| Compound | Symmetry | System | Method | Result |
|---|---|---|---|---|
| La2C | P-3m1 | on the lattice of Y2C | GGA-PBEsol | basal-plane ρλ 24.85 10⁻¹⁶ Ω m²; c-axis resistivity–mean free path product 18.55 10⁻¹⁶ Ω m² |
| Ti2PtLiIn2 | P-6m2 | - | GGA-PBEsol | basal-plane ρλ 33.49 10⁻¹⁶ Ω m²; c-axis resistivity–mean free path product 5.628 10⁻¹⁶ Ω m²; Poisson's ratio νH in the Hill approximation 0.333; longitudinal sound speed in the polycrystalline material 4.488 km s⁻¹; transverse wave speed cT in a polycrystalline solid 2.248 km s⁻¹; θD from elastic constants 291.9 K |
| tetragonal Zr2NbPd | P4/mmm, No. 123 | - | r²SCAN | basal-plane ρλ 8.408 10⁻¹⁶ Ω m²; c-axis resistivity–mean free path product 14.99 10⁻¹⁶ Ω m² |
| trigonal Y3CuZn2 | P-3m1, No. 164 | - | GGA-PBEsol | basal-plane ρλ 15.66 10⁻¹⁶ Ω m²; c-axis resistivity–mean free path product 22.54 10⁻¹⁶ Ω m²; Poisson's ratio νH in the Hill approximation 0.289; longitudinal sound speed in the polycrystalline material 4.395 km s⁻¹; transverse wave speed cT in a polycrystalline solid 2.393 km s⁻¹; θD from elastic constants 286.9 K |